Calculated properties

DFT-r2SCAN gives Sr2PtTeO6 [No. 12] a mean distance from the Pt site to its 4 nearest neighbours of 2.018 Å.
r2SCAN+rVV10 gives PtSnSeS2 [No. 12] a mean distance from the Pt site to its 4 nearest neighbours of 2.396 Å.